DFT results

tetragonal Au9MnMg2 in P4/mmm, neutral missing Au atom (v_Au) (site 1 of 4), simulation box of 24 atoms | PBEsol+DMFT | largest long-lived d-shell local moment in the paramagnetic state: 3.835 μB | maximum instantaneous local moment of a d shell: 3.886 μB
orthorhombic VTiGe in Pnma, (001) facet, 8.0-Å-thick slab | r²SCAN | γ_surf: 2.5 J m⁻²
cubic Cd3BeTe4 in P-43m, Zn at the Cd position (Zn_Cd), 1-in-12 replacement | PET-OMat-S (machine-learned potential) | ΔE_sub: 0.0 eV
orthorhombic Mn6MoTi5 in Immm | PBEsol | mean atomic volume: 13 Å3/atom